First-principles data

K₂CdHfS₄ (P2/m)
functional: r2SCAN
electron effective mass m*: 0.63 m0

Y₂Ir₄AlGe₃ (P-4m2)
functional: r2SCAN
remark: metallic, and in good metals electrons carry most of the heat
K/μ: 4.03
v_l: 4.52 km/s
transverse sound velocity: 1.95 km/s
Debye sound velocity v_D: 2.21 km/s
characteristic Debye temperature Θ: 252 K
minimum lattice contribution to the thermal conductivity: 0.69 W/mK

MoI₃ (P6₃/mcm)
functional: r2SCAN+U+rVV10
average Mo Bader charge: 1.22 e
average I Bader charge: -0.41 e

Fr3Ag3Bi2 (R-3m)
functional: r2SCAN+rVV10
electron density-of-states effective mass: 0.21 m0
N_C (300 K): 2.5e+18 cm⁻³
energy separation between the two lowest conduction bands: 0.53 eV
effective mass (holes): 0.72 m0
hole density-of-states effective mass: 2.7 m0
effective density of states in the valence band at 300 K: 1.1e+20 cm⁻³

MnNiRhSn (I-4m2)
functional: r2SCAN
E_f: -0.4 eV per atom

Sn₂SeBrCl (P2/c)
functional: r2SCAN+SOC
SOC-corrected r2SCAN band gap: 1.05 eV

KNa₂NpO₅ (Immm)
functional: r2SCAN shifted to the HSE06 gap
absorption threshold for vertical transitions at α = 1 μm⁻¹: 4.22 eV
calculated onset–gap separation (E_onset − E_gap): 1.05 eV
absorption threshold for vertical transitions at α = 10 μm⁻¹: 4.27 eV
direct optical absorption coefficient α at λ = 589 nm: 0.00 per μm
ideal solar cell efficiency η (thickness L = 0.5 μm, direct absorption): 0.2 %

RbPbIn₂Br₅ (Cmc2₁)
functional: r2SCAN+rVV10
calculated energy band gap: 2.2 eV

Cu₃OF₅ (P-1)
functional: r2SCAN
NN Cu–F separation: 1.85 Å
NN Cu–O separation: 1.87 Å

BaRhZn₂In (P4/mmm)
functional: r2SCAN
σ_abs/V for a small spherical nanoparticle in water at λ = 400–700 nm: 13 μm²/μm³
σ_abs/V for a small spherical nanoparticle in water at λ = 700–1350 nm: 6.8 μm²/μm³

Y₆Pd₂Au (Immm)
functional: r2SCAN
average volume per atom: 26 A^3/atom

Bi4SeS5 (C2/m)
functional: r2SCAN+rVV10
m_e*[010]: 0.14 m0
electron m* (∥ c): 0.17 m0
m_e* (⊥ bc): 3.1 m0